First-principles data

| Compound | Method | Remark | Dissociation energy at 0 K [eV] |
|---|---|---|---|
| the gas-phase dissociation MoH2Cl2⁺ (rearranged) → MoH2Cl + Cl⁺ | ωB97M-V//ωB97X-D3(BJ) | not checked against measurements; a ground state's spin is unsure | 8.21 |